Simulation summary

Calculations on HgMnSeTe (space group P3m1) with DFT-LDA (remark: doubtful: it includes the strain energy of another functional's geometry) yield an energy of formation of 0.11 eV/atom. With DFT-LDA, we obtain for RuAg3Co2 (space group P3m1) (remark: doubtful: it includes the strain energy of another functional's geometry) an energy of formation of 0.31 eV/atom. Calculations on CsRbBr2Cl4 (space group R-3m, No. 166) with r2SCAN+rVV10 yield an energy of formation of -1.37 eV/atom. With r2SCAN meta-GGA, we obtain for BaCu2As2 (space group P4/nmm) an energy of formation of -0.61 eV/atom.